Calculated properties

DFT (LDA) run on W3MoS8 (No. 44) finished: directional harmonic mean hole mass ⟨1/mh*⟩⁻¹ = 0.630 m_0
rev-vdW-DF2 run on Bi4S3Te3 (Cm), -1.5% biaxial strain in the (0001) plane (remark: doubtful: it relaxed to a cell whose proportions differ from the given one's by over 8%) finished: directional harmonic mean hole mass ⟨1/mh*⟩⁻¹ = 0.630 m_0, strain energy = 3.378 meV per atom, average in-plane stress (tensile positive) = -1.207 GPa